First-principles data

r²SCAN+rVV10 predicts that Tl₂Ho₂USe₆ (C2/m, No. 12) has a sizes of spin moments without 4f moments (with spin-orbit coupling, U) of 1.89 μB.
r²SCAN shifted to the HSE06 gap gives DyYO₂(CN₂) (P3m1, No. 156) (remark: 4f levels left out) an onset of direct absorption at 1 per μm of 5.96 eV, a calculated onset above band gap of 0.76 eV, an onset of direct absorption at 10 per μm of 6.28 eV, a direct absorption at 589 nm of 0.00 per μm and an efficiency of an ideal solar cell 0.5 μm thick by direct absorption of 0.0 %.
HSE06 gives Ba₂SiN₂ (Cmce, No. 64) a calculated band gap of 0.00 eV.
r²SCAN predicts that Ba₃Sr₇In₄ (C2/m, No. 12) has a shear modulus of 8.0 GPa, a Young's modulus of 20.6 GPa, a Poisson ratio of 0.29, a density of 3.98 g/cm³, a hydrostatic bulk modulus of 14.3 GPa and a universal anisotropy index of 2.4.
r²SCAN predicts that TaCrP (P-62m) (remark: With all its spins parallel, the crystal lies 48 meV per spin above this order in r2SCAN, which is far less than in the model. So its spins don't follow the model, and none of these values can be relied on) has a mean spins with what they induce (Cr) of 1.41 μB.
r²SCAN + SOC predicts that Ba₂(CN₂)Br₂ (C2/m, No. 12) has a valence spin splitting of 0.00 meV, a valence spin splitting coefficient α of 0.00 eV Å, a conduction spin splitting of 0.00 meV and a conduction spin splitting coefficient α of 0.00 eV Å.
r²SCAN+rVV10 gives Tl₃NpS₃ (P2₁/m, No. 11) a magnetic moment of 0.00 μB/atom.
r²SCAN predicts that Ru₃RhAl₄ (P4/mmm, No. 123) has a nearest neighbours (Ru–Al) of 2.56 Å and a nearest neighbours (Rh–Al) of 2.60 Å.
r²SCAN+U predicts that LiCaMoF₆ (P4₂nm, No. 102) has a field gradient Vzz (Li) of -0.036 ×10²¹ V/m², a field gradient's asymmetry (Li) of 0.48, a quadrupole coupling size (Li) of 0.035 MHz, a highest NQR line (Li) of 0.018 MHz, a field gradient Vzz (Ca) of 2.48 ×10²¹ V/m² and a field gradient's asymmetry (Ca) of 0.18.
r²SCAN+rVV10 gives Tl₃TaS₄ (I4̄3m, No. 217) a bulk over shear modulus of 4.00, a longitudinal sound speed of 2.32 km/s, a transverse sound speed of 1.01 km/s, a mean sound speed of 1.14 km/s, a Debye temperature of 111 K and a minimum lattice thermal conductivity of 0.26 W/(m K).
r²SCAN+rVV10 shifted to the HSE06 gap predicts that PtGeS₃ (C2/m, No. 12) has a calculated onset above band gap of 0.44 eV, an onset of direct absorption at 10 per μm of 3.14 eV, a direct absorption at 589 nm of 0.061 per μm and an efficiency of an ideal solar cell 0.5 μm thick by direct absorption of 11.4 %.
r²SCAN predicts that MgNi₂Sn₂ (Pmmn, No. 59) has a mean Bader charge (Mg) of 1.59 e, a mean Bader charge (Ni) of -0.78 e and a mean Bader charge (Sn) of -0.02 e.